DFT results

compound, symmetry, case, theory, remark, result
gaseous OsI3, -, name: osmium triiodide, ωB97M-V//ωB97X-D3(BJ), -, ΔE_elec(sextet − quartet) 0.34 eV; electronic energy of the S = 1/2 state relative to the S = 3/2 state 0.54 eV
Si(OEt)4 adsorbed on amorphous HfO2 with 6.7 OH per nm², -, "non-dissociative adsorption, θ = 0.84 nm⁻²", ωB97M-V//r²SCAN+rVV10, "not checked against measurements; one small patch, and a learned potential made the glass; a bond of the surface opens", "energy of adsorption, negative when adsorption is favorable -2.06 eV"
L12 TaRh₃, -, -, PBEsol + Boltzmann transport with electron-phonon scattering, the same calculation in r2SCAN missed its lab check, "phonon-limited electrical resistivity at 295 K 7.94 uOhm cm; phonon-limited electron mean free path at 295 K, calculated as ρλ divided by the phonon-limited resistivity 12.2 nm"
Ni(dmap)2 adsorbed on Ni/Si-terminated NiSi(111), -, dmap: 1-dimethylamino-2-propoxide, RPBE//rev-vdW-DF2, "the same calculation in rev-vdW-DF2 missed its lab check; some starts fell apart, so it may be short-lived", "Ead (negative = bound) -0.40 eV; energy of formation from Ni(s), CH₄(g), H₂O(g), NH₃(g) and H₂(g) 12.18 eV"
"(3-aminopropyl)triethoxysilane adsorbed on hydroxylated monoclinic ZrO2(-111), with 4.5 bridging OH per nm²", -, "non-dissociative adsorption, θ = 0.75 nm⁻²", RPBE-D3//r²SCAN+rVV10, not checked against measurements; a bond of the surface opens, "energy of adsorption, negative when adsorption is favorable -2.06 eV"
C1 Hf2 Pb1, "P6₃/mmc, No. 194", after r2SCAN structural relaxation, DFT (PBEsol), -, mean Fermi velocity vF 7.14 ×10⁵ m/s
amorphous-phase Ga₂O₃, -, "O atom (bonded to 3 Ga; 3.43 Å from the defect) at an O vacancy (charge +2; the missing O was bonded to 2 Ga; nearest metals Ga at 2.4 Å, Ga at 2.7 Å, Ga at 3.0 Å, Ga at 3.3 Å and Ga at 3.5 Å)", r2SCAN meta-GGA, such values missed their lab check; a learned potential made the glass, ¹⁷O quadrupolar coupling constant C_Q 6.17 MHz; asymmetry ηQ of the quadrupole coupling tensor 0.53
"a single Ag adatom on Ru(0001), with a quarter layer of O in hcp hollows (2×2)", -, unreacted with the surface, DFT (PBEsol), the same calculation in r2SCAN+rVV10 missed its lab check, energy required to remove the adatom from the surface to vacuum as a free atom 2.51 eV
coincidence interface of Mo(110) with β-Si3N4(0001), -, "15:2 coincidence cell, rotation angle 19.5°, Si₃N₄ strained by 3.6% and 1.5%", DFT (PBEsol), "the same calculation in r2SCAN missed its lab check; an idealized interface; the partner is strained, as a thick film wouldn't be; a lower structure may exist", "adhesion energy 3.40 J/m^2; W_sep, each face keeping its interfacial atoms 3.54 J/m^2"
the reaction MoO2* → MoO* + O* on Mo(321) precovered with 16.2 Si per nm², -, 1.11 nm² cell, optB88-vdW//rev-vdW-DF2, this method puts whole depositions too far uphill; the surface itself rearranges, "reaction energy E_rxn, non-interacting separate adsorbates -0.07 eV"
amorphous Ga-Zn-O with Ga:Zn = 1:2, -, "Ga atom (neighbours O at 1.84, 1.85, 1.88 and 1.95 Å; nearest metal Zn at 2.81 Å; 2.1 Å from the defect) at an O vacancy holding one H (charge 0; as H on metal; the missing O was bonded to 3 Ga; nearest metals Ga at 1.7 Å, Ga at 1.9 Å, Ga at 2.1 Å, Zn at 2.6 Å and Zn at 3.4 Å)", HSE06 on r²SCAN geometries, a learned potential made the glass; it may ionize in a larger cell; this form is never the stable one in HSE06, s-orbital spin population in the atom's PAW sphere 0.011 electrons; atomic p spin population (PAW sphere) 0.017 electrons; on-site d spin population (PAW sphere) 0.010 electrons
amorphous In-Ga oxide (In:Ga = 2:1), -, "O atom (bonded to 4 In at 2.06 to 2.34 Å), defect-free, quenched sample 1", r2SCAN meta-GGA, such values missed their lab check; a learned potential made the glass, ¹⁷O quadrupolar coupling constant C_Q -1.95 MHz; asymmetry ηQ of the quadrupole coupling tensor 0.70
"borophosphosilicate glass (Si₂₈B₆P₄O₇₅, B:P:Si = 3:2:14)", -, one NH3 molecule, transition-state theory on r²SCAN+rVV10, "not checked against measurements; the glass is a bond-switching model; uncertain by an order of magnitude or more; a real film may be far more permeable; in some cells a lower path may be missing, or the barrier is only a lower bound for its path", "5-cell median of log₁₀ permeability at 200 °C in the dilute limit, with permeability in mol·m/(m²·s·Pa) -20.3; 5-cell median of log₁₀ permeability at 400 °C in the dilute limit, with permeability in mol·m/(m²·s·Pa) -18.8; 5-cell median of log₁₀ permeability at 900 °C in the dilute limit, with permeability in mol·m/(m²·s·Pa) -17.1"
transition state of the gas-phase abstraction Ru(EtCp)2 + H → Ru(cyclo[C(CHCH3)CHCHCHCH])(EtCp) + H2, -, reaction path with 2S+1 = 2, ωB97X-D3(BJ), -, magnitude of the imaginary vibrational frequency 1355 1/cm; Σq_Hirshfeld (atoms of reactant 1) 0.03 e; net spin population on the first reactant fragment 0.55
gaseous PH2(SH), -, name: (sulfanyl)phosphine, binary-encounter-Bethe (BEB) theory on Hartree-Fock orbitals with an ωB97M-V threshold, not checked against measurements, electron-impact ionisation rate coefficient for Maxwellian electrons at kT = 2 eV 3.6e-16 m³/s; electron-impact ionisation rate coefficient for Maxwellian electrons at kT = 3 eV 2.6e-15 m³/s; electron-impact ionisation rate coefficient for Maxwellian electrons at kT = 5 eV 1.5e-14 m³/s; electron-impact ionisation rate coefficient for Maxwellian electrons at kT = 10 eV 7e-14 m³/s
α-cristobalite SiO₂(101) with 4.9 Q3 silanols (single Si-OH) per nm², -, "reaction O-SiH3* + O3 → O-SiH2(OOOH)* (oxidant's insertion; following O-H* + SiH3(NiPr2) → O-SiH3* + HNiPr2; the grafted Si is bonded to one O of the surface), A = 1.63 nm² per surface cell", ωB97M-V//r²SCAN+rVV10, not checked against measurements; one determinant describes ozone poorly, "ΔE‡ (from the adsorbed state) 0.62 eV; apparent activation energy (TS relative to the separated reactants) 0.37 eV; backward reaction barrier 4.58 eV; ΔE‡_overall, largest rise from any state to a subsequent one 0.62 eV"
Cl-modified Si(100) (10.2 Cl nm⁻² added to the bare p(2×2) buckled-dimer reconstruction), -, "one impact of a neutral 25 eV Ar atom, incident along the normal, on a line that passes 1.55 Å from Cl 0.7 Å below the top and 1.81 Å from Cl 1.9 Å below the top, slab at 0 K, at the moment of the greatest force on the projectile", PBEsol on r²SCAN geometries, "not checked against measurements; one trajectory, not a mean", P.E. w.r.t. the resting slab and a non-interacting projectile 6.46 eV
wurtzite CdSe, -, substitutional Ta on the Cd site, HSE06 hybrid DFT, -, "closest tantalum–selenium distance, charge state +3 2.41 angstrom; off-center displacement of Ta (charge state +3) 0.02 angstrom; closest tantalum–selenium distance, charge state +2 2.48 angstrom; off-center displacement of Ta (charge state +2) 0.02 angstrom"
N(CH₃)₂* dissociation to CH₃NCH₂* + H* on Si-terminated PtSi(011) (cell axes ordered b < a < c), -, -, r²SCAN+rVV10//rev-vdW-DF2, the same calculation in rev-vdW-DF2 missed its lab check, activation energy (Ea) relative to the adsorbed reactant state 0.76 eV
In2 Li1 Pd1, "Fm3̄m, No. 225", after r2SCAN structural relaxation, LAK, -, "ballistic-limit conductance per cross-sectional area, current crossing the (001) plane 0.580 ×10¹⁵ S/m²; ballistic-limit conductance per cross-sectional area, current crossing the (110) plane 0.591 ×10¹⁵ S/m²; ballistic-limit conductance per cross-sectional area, current crossing the (111) plane 0.621 ×10¹⁵ S/m²"
Si3 Ti5, "P6₃/mcm, No. 193", "oxygen trapped by the titanium vacancy, minimum-energy V_Ti site, O neighbors: 5 Ti", r2SCAN meta-GGA, -, minimum O-Ti distance 2.06 angstrom; O distance to the closest unrelaxed Ti site (occupied sites only) 2.07 angstrom; separation between the oxygen atom and the closest vacant titanium lattice site 2.5 angstrom
tetragonal (P42/nmc) ZrO2 with Ti on 18.8% of the cation sites, -, "stress-free, one quasi-random Zr26Ti6O64 cell", r2SCAN meta-GGA, "the same calculation in r2SCAN+rVV10 missed its lab check; the tetragonal cell is distorted, and is tetragonal only on average", E − E_Pca2_1 -2.9 meV per formula unit
the fcc Rh(001) / 6.9 C atoms per nm² / fcc Rh(001) junction, -, "listed from the bottom up, close-packed rows parallel", RPBE, the same calculation in r2SCAN missed its lab check; an idealized interface, work of separation for the easiest cleavage plane 2.99 J/m^2
CuAl2, I4/mcm, "free-standing 2.83 nm thick (110) film, 27 atomic layers, both faces Al-terminated and cut 0.77 Å above the next Cu layer, 300 K, current along [1-1-1]", r2SCAN meta-GGA, not checked against measurements, ballistic-limit G/W (chemical potential shift Δμ = -0.2 eV) 30.0 G₀/nm; ballistic-limit G/W (chemical potential shift Δμ = -0.1 eV) 30.5 G₀/nm; ballistic-limit G/W (chemical potential shift Δμ = +0.1 eV) 30.4 G₀/nm; ballistic-limit G/W (chemical potential shift Δμ = +0.2 eV) 29.7 G₀/nm